- NbSi$_{2}$ (#180), off-stoichiometric, +0.2 at.% Si: RPBE + dilute-defect thermodynamics (remark: the same calculation in r2SCAN missed its lab check on diffusion in compounds; a lower path may exist) in-plane (⟂ c) effective diffusion activation energy at 300 °C, Nb vacancy mechanism, including formation and migration terms 4.70 eV, effective activation energy for diffusion in the basal plane via the Nb antisite-vacancy pair at 300 °C (formation + migration) 10.26 eV, effective activation energy for diffusion in the basal plane via the Si antisite-vacancy pair at 300 °C (formation + migration) 4.14 eV, total effective activation energy for diffusion perpendicular to the c axis by vacancy pairs (divacancies) at 300 °C, formation plus migration 5.57 eV, effective activation energy of diffusion perpendicular to the c axis at 300 °C, Nb interstitial mechanism, formation and migration included 8.70 eV